First-principles data

At the DFT-r2SCAN level, Co4Be17Al3 (space group R3m) shows a density of 3.66 g cm⁻³, an energy relative to competing phases of 102 meV atom⁻¹, an energy of cohesion of 4.11 eV atom⁻¹ and an electronic DOS g(E$_F$) of 0.10 per eV per atom.